First-principles data

Calculations on CaSc2O4 (Pnma) with DFT (r2SCAN) yield a longest distance from Sc to its first shell of neighbours of 2.183 Å. With DFT (r2SCAN), we obtain for Sc2FeRu3C2P2 (Cm) (under biaxial strain of -0.8% in the (100) plane) a longest distance from Sc to its first shell of neighbours of 2.519 Å and a strain normal to the (100) plane of 0.844 %. Calculations on Sc4N2Te3 (Pnma) with hybrid DFT (HSE06) yield a longest distance from Sc to its first shell of neighbours of 2.107 Å. With DFT (r2SCAN), we obtain for Sc5Ni (C2/m) (P = 4 GPa) a longest distance from Sc to its first shell of neighbours of 3.728 Å and a change in volume of -5.694 %. Calculations on Sc3AsSeS (Imm2) (-0.5% biaxial strain in the (001) plane) with DFT (r2SCAN) yield a longest distance from Sc to its first shell of neighbours of 2.792 Å and a strain normal to the (001) plane of 0.345 %. Calculations on Y6ScInN8 (C2/m) (+2% biaxial strain in the (001) plane) with DFT (r2SCAN) yield a longest distance from Sc to its first shell of neighbours of 2.380 Å and a strain normal to the (001) plane of -1.064 %. Calculations on ScFeC2 (Amm2) (under biaxial strain of +1.6% in the (001) plane) with DFT-PBEsol yield a longest distance from Sc to its first shell of neighbours of 2.858 Å and a strain normal to the (001) plane of -1.245 %. With DFT (r2SCAN), we obtain for ScSi2 (Cmcm) a longest distance from Sc to its first shell of neighbours of 2.931 Å. Calculations on Sc6CoNi (Pmmm) (+2.4% [010] uniaxial strain) with DFT-PBEsol yield a longest distance from Sc to its first shell of neighbours of 3.292 Å and a mean transverse strain of -0.872 %. Calculations on Sc2CuC2 (C2/m) (-1% [001] uniaxial strain) with DFT (r2SCAN) yield a longest distance from Sc to its first shell of neighbours of 2.458 Å and a mean transverse strain of 0.289 %. With HSE06+D3, we obtain for ScSbSe3 (P21/m) (under biaxial strain of +1.6% in the (001) plane) a longest distance from Sc to its first shell of neighbours of 2.836 Å and a strain normal to the (001) plane of -1.413 %.